r2SCAN+U gives cubic LaMn3Ga4O12 (space group Im-3, #204) (temp. 300 K) a cubic force at classical thermal amplitudes (% of harmonic) of 13, a 4ph percentage of the scattering rate of heat-carrying modes of 5 and a percentage of lattice thermal conductivity from wave-like tunnelling of 6.

DFT (r2SCAN) gives cubic dysprosium sesquioxide (space group Ia-3, #206) (temp. 600 K) a cubic force at classical thermal amplitudes (% of harmonic) of 20, a 4ph percentage of the scattering rate of heat-carrying modes of 5 and a percentage of lattice thermal conductivity from wave-like tunnelling of 14.

r2SCAN+U gives tetragonal GeVO4 (space group I-4, #82) (temp. 600 K) a cubic force at classical thermal amplitudes (% of harmonic) of 23, a 4ph percentage of the scattering rate of heat-carrying modes of 53 and a percentage of lattice thermal conductivity from wave-like tunnelling of 20.

DFT (r2SCAN) predicts that orthorhombic AgP2O6 (space group Cmcm, #63) (temp. 600 K) has a cubic force at classical thermal amplitudes (% of harmonic) of 20, a 4ph percentage of the scattering rate of heat-carrying modes of 37 and a percentage of lattice thermal conductivity from wave-like tunnelling of 21.

DFT (r2SCAN) gives trigonal AgCuMgF6 (space group P-31c, #163) (temp. 300 K) a cubic force at classical thermal amplitudes (% of harmonic) of 23, a 4ph percentage of the scattering rate of heat-carrying modes of 10 and a percentage of lattice thermal conductivity from wave-like tunnelling of 16.

DFT (r2SCAN) gives cubic CGGG (space group Ia-3d, #230) (temp. 600 K) a cubic force at classical thermal amplitudes (% of harmonic) of 21, a 4ph percentage of the scattering rate of heat-carrying modes of 6 and a percentage of lattice thermal conductivity from wave-like tunnelling of 29.

DFT (r2SCAN) gives IrSb3 (space group Im-3) (at 600 K) a cubic force at classical thermal amplitudes (% of harmonic) of 18, a 4ph percentage of the scattering rate of heat-carrying modes of 6 and a percentage of lattice thermal conductivity from wave-like tunnelling of 1.